DFT results

trigonal Al2Mn3PdZr2 (P3m1, no. 156) | HSE06 | DOS within ~0.2 eV of EF: 0.264 states/eV per atom | near-EF spin polarization: -7.39 % | maximum local spin moment: 4.090 μB
orthorhombic PbCu2S2Te (Imm2, no. 44), P = 1.5 GPa | r2SCAN (remark: doubtful: it relaxed to a cell whose proportions differ from the given one's by over 8%) | DOS within ~0.2 eV of EF: 0.736 states/eV per atom
Sc5TiZn6 (Immm) | PBEsol | ΔHf: -0.34 eV atom⁻¹
tetragonal VTaSi2As2 (P4mm, no. 99), +1.2% (110) biaxial strain | PBEsol+DMFT | largest paramagnetic-state d-shell local moment at long times: 0.144 μB | maximum equal-time d-shell moment: 1.809 μB | quasiparticle mass enhancement: 1.107